First-principles data

## CaMgAu2 in R-3m, (11-20) surface, 4.7 Å film
BLYP results
average DOS within approximately ±0.2 eV of the Fermi level: 0.399 states/eV per atom

## orthorhombic GaAu4Hf in Cmmm
r²SCAN results
average DOS within approximately ±0.2 eV of the Fermi level: 0.235 states/eV per atom

## (101)-oriented tetragonal Pd3NbMg2 surface in P4/mmm, 5.6 Å film
HSE results
average DOS within approximately ±0.2 eV of the Fermi level: 0.407 states/eV per atom

## (010)-oriented monoclinic InPt2SrSb surface in P21/m, 9.0 Å film
TM results
average DOS within approximately ±0.2 eV of the Fermi level: 0.510 states/eV per atom

## Pd4Cu3Ga2, (10-10) film, about 7 Å thick (on the ordered crystal's own axes), with Zn for the outermost Cu
HISS results
remark: doubtful
average DOS within approximately ±0.2 eV of the Fermi level: 0.284 states/eV per atom

## Mg3RhGa2 in Immm, (001) surface, 7.7 Å film
GGA-PBEsol results
average DOS within approximately ±0.2 eV of the Fermi level: 0.478 states/eV per atom

## (10-10)-oriented rhombohedral NiPtFe2 surface in R-3m, 5.3 Å film
HSE results
average DOS within approximately ±0.2 eV of the Fermi level: 0.341 states/eV per atom
spin polarization near EF: -14.39 %
largest on-site spin moment: 3.345 Bohr magnetons

## (0001)-oriented rhombohedral Al4Cu2Ag surface in R-3m, 15.3 Å film
r²SCAN results
remark: doubtful
average DOS within approximately ±0.2 eV of the Fermi level: 0.303 states/eV per atom

## orthorhombic AlZr3N in Cmcm
HSE results
average DOS within approximately ±0.2 eV of the Fermi level: 0.397 states/eV per atom

## Sn3Se4 in C2/m
TM results
average DOS within approximately ±0.2 eV of the Fermi level: 0.402 states/eV per atom

## (100)-oriented monoclinic Cu8Au2Si surface in C2/m, 19.0 Å film
LDA results
remark: doubtful
average DOS within approximately ±0.2 eV of the Fermi level: 0.281 states/eV per atom

## (11-20)-oriented trigonal Cu3NiSr2Si2 surface in P3m1, 4.1 Å film
WC results
average DOS within approximately ±0.2 eV of the Fermi level: 0.590 states/eV per atom

## monoclinic ScIBr in P21/m, 2D sheet, 2 layers
mBEEF results
remark: doubtful: the cells may differ in a second way, such as a distortion that only some of them made, so their differences needn't come from the stated change
average DOS within approximately ±0.2 eV of the Fermi level: 0.751 states/eV per atom

## (10-11)-oriented rhombohedral Ga2InAu4 surface in R-3m, 7.3 Å film
r²SCAN results
average DOS within approximately ±0.2 eV of the Fermi level: 0.369 states/eV per atom

## tetragonal triiron aluminide (Fe3Al) in I4/mmm
HSE results
remark: doubtful: the run may have ended in a false, metastable or unconverged electronic or spin state
average DOS within approximately ±0.2 eV of the Fermi level: 0.428 states/eV per atom
spin polarization near EF: -43.55 %

## (100)-oriented tetragonal NiPt4Fe4 surface in I4/mmm, 12.1 Å film
r²SCAN results
average DOS within approximately ±0.2 eV of the Fermi level: 0.731 states/eV per atom
spin polarization near EF: -62.35 %
largest on-site spin moment: 3.262 Bohr magnetons